Calculated properties

[r2SCAN ΔSCF on HSE06 geometries] SiO2 on the Si3N4 substrate, O atom (bonded to 2 Si at 1.61 Å with an angle of 149°; 4.4 Å from the defect's centre; 3.8 Å into the amorphous SiO2 from the interface) at a Si dangling bond (backed by two N and one O) with added O (charge -1; 0.1 Å into the amorphous Si3N4 from the interface) in a stack (remark: atoms' shifts narrowly missed their lab check; one small model of the interface; a lower structure may be missing): core-level O 1s binding-energy shift (relative to the mean line inside the amorphous SiO2 without the defect) = -0.51 eV
[optB88-vdW//rev-vdW-DF2] Al(iPr-amd)(CH3) adsorbed on Al/Cu-terminated θ-CuAl2(101), iPr-amd: N,N'-diisopropylacetamidinate (remark: the same calculation in rev-vdW-DF2 missed its lab check): formation energy (against Al(s), CH4(g), NH3(g) and H2(g)) = 4.57 eV
[TASK] V_O defect in the interface region of GeO2 on Ge(001), distance to interface 1 = 1.9 Å, in a-GeO2, Ge coordination number 2 (remark: one site in one model; shallow levels aren't counted): stable charge across the gap of Ge = 0.00 e
[r²SCAN] amorphous mixed oxide of indium, gallium and zinc in the atomic proportions 1:4:1, O atom (bonded to 2 Ga and 2 Zn; 3.11 Å from the defect) at interstitial H (charge -1; as a hydroxyl; nearest metals Ga at 2.4 Å, Ga at 2.6 Å, Zn at 2.7 Å, Ga at 2.8 Å and In at 3.0 Å) (remark: not checked against measurements; a learned potential made the glass; it may ionize in a larger cell; metals trap two of the electrons, and in HSE06 such forms are almost never as stable as charge +1; without the cell's charged background, about 0.2 eV higher per unit of positive charge; with the core hole its sign may differ): initial-state O 1s binding-energy shift (relative to its element's mean in the defect-free film) = -0.14 eV, initial-state O 1s binding-energy shift (relative to the same atom without the defect) = -0.22 eV
[r²SCAN] amorphous mixed oxide of indium, gallium and zinc in the atomic proportions 3:1:2, O atom (bonded to 1 In, 1 Ga and 1 Zn; 2.90 Å from the defect) at an O vacancy with one H 4.4 Å away (charge -1; as H on metal; the missing O was bonded to 3 In; the metals nearest to the vacant site are In at 1.5 Å, In at 2.2 Å, Ga at 2.5 Å, In at 2.7 Å and In at 3.5 Å) (remark: such values missed their lab check; a learned potential made the glass; it may ionize in a larger cell; metals trap two of the electrons, and in HSE06 such forms are almost never as stable as charge +1; includes a lasting rearrangement of the glass): quadrupole coupling C_Q of ¹⁷O = 3.69 MHz, field-gradient asymmetry η = 0.63
[r2SCAN on r2SCAN+rVV10 geometries] Ge(111) surface with each outermost Ge atom capped by one H atom, surface Ge atom (bonded to 3 Ge, and to Hf of the adsorbate; 0.3 Å above the adsorbate-free surface's top heavy atom) beside the adsorbed product of the step Ge-H* + Hf(NMe2)4 → Ge-Hf(NMe2)3* + HNMe2, 0.80 nm⁻² coverage (remark: the product may have lower forms): Bader charge of Ge (ground state) = -0.30 e, Bader charge of Ge (with the core hole, counting its charge) = -0.55 e
[harmonic transition-state theory on r2SCAN+rVV10//rev-vdW-DF2] reaction Rh(acac)(CO)2* → Rh(CH3C(O)CHC(CH2)O)(CO)2* + H* on Rh(111) precovered with 15.9 Zn per nm², 1.57 nm² cell, acac: acetylacetonate (remark: the same calculation in rev-vdW-DF2 missed its lab check on clean surfaces' barriers; the slab's lower magnetic state isn't used; may be too fast, as any rise to the separated fragments isn't counted): log10 of the forward rate constant in s⁻¹ (200 °C) = 0.4, log10 of the forward rate constant in s⁻¹ (300 °C) = 2.4, log10 of the forward rate constant in s⁻¹ (400 °C) = 3.8, log10 of the reaction probability per collision from the gas (300 °C) = -5.6
[r²SCAN] additional Br atom in a-TiSi, averaged over supercells, no ZPE correction (remark: not checked against measurements; a site's energy may be too low, if the glass itself settled; a most stable site has a host atom moved to another place, and a lower one may have been missed; a saddle's energy may be too low, if the glass itself settled; an unconverged hop may be higher; the chain of hops may not join up in DFT; for H in metallic glasses such barriers are mostly above the measured ones; a learned potential made the glass): activation energy of diffusion = 3.07 eV
[r²SCAN] a-GaZnO (Ga:Zn = 1:1), 12 non-hydroxyl O atoms (those within 4 Å of the defect) at interstitial H (charge +1; as a hydroxyl; nearest metals Ga at 2.4 Å, Zn at 2.5 Å, Ga at 2.6 Å, Zn at 3.1 Å and Zn at 3.1 Å) (remark: not checked against measurements; a learned potential made the glass; includes a lasting rearrangement of the glass; without the cell's charged background, about 0.2 eV higher per unit of positive charge): mean initial-state O 1s binding-energy shift (relative to the same atoms without the defect) = 0.10 eV
[RPBE on rescaled r2SCAN geometries] MoP (molybdenum phosphide) (P-6m2), freestanding 1.13-nm-thick (11-20)-oriented thin film, slab of 7 atomic layers, ordered N adlayer (5.6 atoms/nm²) on the top surface, 300 K, transport along [1-100] (remark: not checked against measurements; functionals differ widely on its moments; for the clean film: very sensitive to the Fermi level): ratio to the clean film's ballistic conductance (along the same crystal direction) = 1.31
[r2SCAN ΔSCF on r2SCAN+rVV10 geometries] TiN(111) with a complete NH monolayer at the would-be N positions, surface Ti atom (bonded to 3 N, and to F of the adsorbate; 0.7 Å above the adsorbate-free surface's top heavy atom) beside reacted NF3 (split into F2HN (with H from the slab, with no bond to the surface) and F (on Ti)), 1.08 nm⁻² coverage (remark: its lab check passed, but had no case like this; an idealized termination; its calibration, in a metal, may not carry over; other products may be lower): core-level Ti 2p3/2 binding energy (from the Fermi level, calibrated to one measured line) = 455.74 eV
[binary-encounter-Bethe (BEB) theory on Hartree-Fock orbitals with an ωB97M-V threshold] gaseous ICN, name: cyanogen iodide (remark: this method missed its lab check): peak total electron-impact ionization cross section = 7.55 Å²